Measurements on SiO2 (hexagonal, P3121) find a band gap of 8.9 eV (direct). With HSE06, we obtain for silicon(IV) oxide (SiO2) [C2/m] a calculated band gap of 7.52 eV.
Calculations on Zr5N6 [C2/m] with HSE06 yield a calculated band gap of 0.00 eV.
Calculations on Nd3CuO [Cmcm] with r²SCAN (remark: 4f levels left out) yield a calculated band gap of 0.00 eV.
With r²SCAN, we obtain for Sc6InGa [Fm-3m] a calculated band gap of 0.00 eV.
With HSE06, we obtain for NaZn3GaSe5 [P212121] a calculated band gap of 2.39 eV.
With r²SCAN+rVV10, we obtain for RbLiCa2I6 [P-1] a calculated band gap of 4.53 eV.
Calculations on Hf5Ge3Si2O20 [I-4] with r²SCAN yield a calculated band gap of 5.09 eV.
With HSE06+D3, we obtain for NiAs-type magnesium monosulfide a calculated band gap of 4.56 eV.
With r²SCAN, we obtain for Cs2Rb2BaSrTh2O8 [P2] a calculated band gap of 3.39 eV.
With r²SCAN+U+rVV10, we obtain for Hg2P2Se6 [C2/c] a calculated band gap of 1.57 eV.
With an optimally tuned hybrid with spin-orbit coupling, we obtain for beta-YPS [C2/m] a calculated band gap of 8.11 eV.
Calculations on BaSrGe3 [Cmcm] with r²SCAN yield a calculated band gap of 0.00 eV.